Formula & Symmetry & System & Theory & Theoretical band gap [eV] \\
\hline
CsTaP2O8 & C2/m & - & hybrid DFT (HSE06) & 5.04 \\
tetragonal LaAu$_{4}$ & I4/mmm, No. 139 & - & HISS & 0.00 \\
orthorhombic Cu$_{2}$ZnSiSe$_{2}$Te$_{2}$ & Fmm2, No. 42 & - & hybrid DFT (HSE06) & 1.04 \\
cubic Ta$_{2}$WMn & Fm$\bar{3}$m, No. 225 & - & hybrid DFT (HSE06) & 0.00 \\
orthorhombic HfNb$_{11}$ & Cmmm, No. 65 & - & r2SCAN+SOC & 0.00 \\
Mg4IrCu2 & R-3m & (0001) surface, 7.0 Å film & DFT (r2SCAN) & 0.00 \\
Al1 Ga4 In1 S5 Se1 & Cm & - & r2SCAN+D3(BJ) & 1.86 \\
orthorhombic Ca$_{2}$Cu$_{2}$Ga & Immm, No. 71 & (100) surface plane, film thickness 6.3 Å & r2SCAN+D3(BJ)-ATM & 0.00 \\
rhombohedral NaScS$_{2}$ & R$\bar{3}$m, No. 166 & - & DFT-PBEsol & 1.56 \\
tetragonal Ti$_{2}$TaNbN$_{4}$ & I4/mmm, No. 139 & (100) surface plane, film thickness 6.5 Å & hybrid DFT (HSE06) & 0.00 \\
Hf5AlPb2 & I4/mcm & (101) surface, 7.4 Å film & HSE03 & 0.00 \\
Mn4Co8SiGe3 & Pm-3m & - & DFT-PBEsol & 0.00 \\